Computed values

* ordered Mg₀.₅Zn₀.₅Al₂O₄ (space group F-43m): LDA Voigt–Reuss–Hill shear modulus 106.9 GPa, Young's modulus (Voigt–Reuss–Hill average) 274.2 GPa, maximum zone-centre phonon frequency ω_max of the modelled cell 767.0 cm-1, energy relative to the composition-weighted average of MgAl₂O₄ and ZnAl₂O₄ in their Fd-3m forms -1.688 meV atom⁻¹, Poisson's ratio νH in the Hill approximation 0.282, polycrystalline longitudinal sound velocity 9.162 km/s
* NiCuAl (space group Cm): PET-OMat-S (machine-learned potential) Voigt–Reuss–Hill shear modulus 51.74 GPa, Young's modulus (Voigt–Reuss–Hill average) 138.4 GPa
* ordered Cd₀.₇₅Zn₀.₂₅S (space group Pmm2): Stillinger-Weber (force field) Voigt–Reuss–Hill shear modulus 35.79 GPa, Young's modulus (Voigt–Reuss–Hill average) 90.34 GPa
* Sc3InAlGaN6 (space group Cm): r2SCAN Voigt–Reuss–Hill shear modulus 130.9 GPa, Young's modulus (Voigt–Reuss–Hill average) 326.3 GPa, maximum zone-centre phonon frequency ω_max of the modelled cell 699.6 cm-1, energy relative to the composition-weighted average of Sc₃InAl₂N₆ and Sc₃InGa₂N₆ in their Cm forms 1.656 meV atom⁻¹, Poisson's ratio νH in the Hill approximation 0.247, polycrystalline longitudinal sound velocity 8.387 km/s
* Ba₂SrZrSn₂O₉ (space group P3m1): rigid-ion Morse (force field) Voigt–Reuss–Hill shear modulus 94.08 GPa, Young's modulus (Voigt–Reuss–Hill average) 236.3 GPa, maximum zone-centre phonon frequency ω_max of the modelled cell 868.0 cm-1, energy relative to the composition-weighted average of Ba₂SrZr₃O₉ and Ba₂SrSn₃O₉ in their P-3m1 forms 0.239 meV atom⁻¹
* W₃CrMo₂N₆ (space group R3): PET-OMat-S (machine-learned potential) Voigt–Reuss–Hill shear modulus 216.9 GPa, Young's modulus (Voigt–Reuss–Hill average) 534.8 GPa, C11 547.4 GPa, C12 209.0 GPa, C13 197.5 GPa, C33 717.7 GPa
* ordered CdS₀.₇₅Te₀.₂₅ (space group Pmm2): PET-OMat-S (machine-learned potential) Voigt–Reuss–Hill shear modulus 16.17 GPa, Young's modulus (Voigt–Reuss–Hill average) 43.53 GPa, maximum zone-centre phonon frequency ω_max of the modelled cell 265.5 cm-1, Poisson's ratio νH in the Hill approximation 0.346, polycrystalline longitudinal sound velocity 3.736 km/s, aggregate shear-wave velocity VS 1.814 km/s
* yttrium niobate (space group P2₁): MACE-MPA-0 (machine-learned potential) Voigt–Reuss–Hill shear modulus 63.30 GPa, Young's modulus (Voigt–Reuss–Hill average) 163.2 GPa
* ordered In₀.₅Al₁.₅BP₃ (space group Cm): PET-OMat-S (machine-learned potential) Voigt–Reuss–Hill shear modulus 54.60 GPa, Young's modulus (Voigt–Reuss–Hill average) 136.8 GPa, maximum zone-centre phonon frequency ω_max of the modelled cell 685.6 cm-1
* Ni4MnAl3 (space group Im-3m): SevenNet-l3i5 (machine-learned potential) (remark: not the ground state) Voigt–Reuss–Hill shear modulus 35.00 GPa, Young's modulus (Voigt–Reuss–Hill average) 98.01 GPa, maximum zone-centre phonon frequency ω_max of the modelled cell 329.9 cm-1, energy relative to the composition-weighted average of NiAl and NiMn in their Pm-3m forms 10.85 meV atom⁻¹, Poisson's ratio νH in the Hill approximation 0.400
* Al₄In₂As₅P (space group Cm): PET-OMat-S (machine-learned potential) Voigt–Reuss–Hill shear modulus 35.05 GPa, Young's modulus (Voigt–Reuss–Hill average) 88.61 GPa, maximum zone-centre phonon frequency ω_max of the modelled cell 402.9 cm-1, energy relative to the composition-weighted average of In₆As₅P and Al₆As₅P in their Cm forms 5.601 meV atom⁻¹, Poisson's ratio νH in the Hill approximation 0.264, empirical-model Hv 5.292 GPa
* NaLi₂N₃C₃O₃ (space group Cm): MACE-MPA-0 (machine-learned potential) Voigt–Reuss–Hill shear modulus 6.62 GPa, Young's modulus (Voigt–Reuss–Hill average) 18.32 GPa, maximum zone-centre phonon frequency ω_max of the modelled cell 2250 cm-1, energy relative to the composition-weighted average of NaNCO and LiNCO in their R3m forms -1.037 meV atom⁻¹, Poisson's ratio νH in the Hill approximation 0.383, polycrystalline longitudinal sound velocity 4.518 km/s
* ordered Sn₀.₅Si₀.₂₅Ge₀.₂₅O₂ (space group C2): SevenNet-0 (machine-learned potential) Voigt–Reuss–Hill shear modulus 15.10 GPa, Young's modulus (Voigt–Reuss–Hill average) 30.62 GPa, maximum zone-centre phonon frequency ω_max of the modelled cell 963.2 cm-1
* AlGaS3 (space group R3c): PET-OMat-S (machine-learned potential) Voigt–Reuss–Hill shear modulus 37.68 GPa, Young's modulus (Voigt–Reuss–Hill average) 99.10 GPa, C11 153.7 GPa, C12 69.43 GPa, C13 51.06 GPa, C33 154.2 GPa
* In₅AlAs₂Sb₄ (space group Pm): PET-OMAD-S (machine-learned potential) Voigt–Reuss–Hill shear modulus 22.02 GPa, Young's modulus (Voigt–Reuss–Hill average) 56.96 GPa, Poisson's ratio νH in the Hill approximation 0.293, empirical-model Hv 3.325 GPa, polycrystalline longitudinal sound velocity 3.716 km/s, aggregate shear-wave velocity VS 2.010 km/s
* ordered Zn₀.₂₅Cd₀.₇₅S₀.₇₅Se₀.₂₅ (space group Cm): Stillinger-Weber (force field) Voigt–Reuss–Hill shear modulus 38.17 GPa, Young's modulus (Voigt–Reuss–Hill average) 95.62 GPa, maximum zone-centre phonon frequency ω_max of the modelled cell 418.5 cm-1, energy relative to the composition-weighted average of Zn₄S₃Se and Cd₄S₃Se in their Cm forms 15.14 meV atom⁻¹